Calculated properties

IrZnB (P4/nmm) / r2SCAN meta-GGA / density: 12.92 g/cm³ / energy above competing phases: 20 meV/atom / cohesive energy: 5.22 eV/atom / states at Fermi level: 0.04 per eV per atom
LuSF (I4/m) / r2SCAN meta-GGA / density: 6.28 g/cm³ / energy above competing phases: 116 meV/atom / cohesive energy: 5.85 eV/atom [experimental value: LuSF (hexagonal β, P63/mmc): density = 6.73 g/cm³ (X-ray density)]